Calculated properties

compound	space group	method	bulk modulus [GPa]	expt.
NiO	#166	PBE+U	200	bulk modulus = 173.3 GPa (trigonal, single crystal, 296 K, adiabatic, Hill average, ultrasonic pulse)